Simulation summary

r2SCAN+rVV10 predicts that HgSn3SbAs in P21/m has an incompressibility of 54 GPa.
DFT (r2SCAN) gives Tc₇H in R3̄ a crystallographic density D_x of 11.18 g/cm3, a ΔE vs. competing phases of 101 meV per atom, an E_coh of 5.70 eV atom⁻¹ and an electronic DOS g(E_F) of 0.96 per eV per atom.
r2SCAN+rVV10 gives MgBe2S3 in Cmc21 an incompressibility of 84 GPa.
DFT (r2SCAN) predicts that SrMgZnSb₂ in P3m1 has an E_f of -0.77 eV atom⁻¹.